DFT results

an intermediate complex in the ligand exchange PtH(CH3)(CO)2 + SiH4 → PtH2(CO)2 + SiH3CH3 in the gas phase (on the singlet surface, with no reacting bonds present except the existing Pt–C and the new Pt–H) was studied in ωB97X-D3(BJ), where its Pt-C distance (bond that the reaction breaks) equals 2.17 Å, its Pt-C Mayer bond order (bond that the reaction breaks) equals 0.72, its Si-H distance (bond that the reaction breaks) equals 2.79 Å, its Si-H Mayer bond order (bond that the reaction breaks) equals 0.07, its Pt-H distance (bond that the reaction forms) equals 1.63 Å and its Pt-H Mayer bond order (bond that the reaction forms) equals 0.74. gaseous Pt(CO)2(py) (name: dicarbonyl(pyridine)platinum) was studied in ωB97X-D3(BJ), where its Pt-C distance (center to ligand) equals 1.894 Å, its Pt-N distance equals 2.261 Å, its C-Pt-C angle equals 127 degrees, its smallest C-Pt-N angle equals 116 degrees and its largest C-Pt-N angle equals 117 degrees. Within ωB97X-D3(BJ), the transition state of the gas-phase ligand exchange Pt(CH3)3Cp + Al(CH3)3 → Pt(CH3)4 + Al(CH3)2Cp (singlet-state reaction) is found to have a Pt-C distance (breaking bond) of 2.30 Å, a Pt-C Mayer bond order (breaking bond) of 1.02, a Al-C distance (breaking bond) of 1.99 Å, a Al-C Mayer bond order (breaking bond) of 0.98, a Pt-C distance (forming bond) of 3.02 Å and a Pt-C Mayer bond order (forming bond) of 0.15. the reactant complex of the gas-phase insertion Pt(CH3)2(cod) + SiHCl → Pt(SiHClCH3)(CH3)(cod) (singlet; cod: 1,5-cyclooctadiene) was studied in ωB97X-D3(BJ), where its Pt-C distance (bond that the reaction breaks) equals 2.07 Å, its Pt-C Mayer bond order (bond that the reaction breaks) equals 0.94, its Pt-Si distance (bond that the reaction forms) equals 2.45 Å, its Pt-Si Mayer bond order (bond that the reaction forms) equals 0.73, its Si-C distance (bond that the reaction forms) equals 2.87 Å and its Si-C Mayer bond order (bond that the reaction forms) equals 0.13. the transition state of the gas-phase ligand exchange PtH(CH3)2Cp + AlH3 → PtH2(CH3)Cp + AlH2(CH3) (singlet channel, step 2 out of 2) was studied in ωB97X-D3(BJ), where its Pt-C distance (bond that the reaction breaks) equals 2.70 Å, its Pt-C Mayer bond order (bond that the reaction breaks) equals 0.17, its Al-H distance (bond that the reaction breaks) equals 1.89 Å, its Al-H Mayer bond order (bond that the reaction breaks) equals 0.26, its Pt-H distance (bond that the reaction forms) equals 1.61 Å and its Pt-H Mayer bond order (bond that the reaction forms) equals 0.62. the product complex of the gas-phase protolysis Pt(CH3)3Cp + CH3OH → Pt(CH3O)(CH3)3 + CpH (singlet spin state) was studied in ωB97X-D3(BJ), where its Pt-C distance (bond that the reaction breaks) equals 2.47 Å, its Pt-C Mayer bond order (bond that the reaction breaks) equals 0.49, its H-O distance (bond that the reaction breaks) equals 4.88 Å, its H-O Mayer bond order (bond that the reaction breaks) equals 0.00, its Pt-O distance (bond that the reaction forms) equals 2.00 Å and its Pt-O Mayer bond order (bond that the reaction forms) equals 0.63.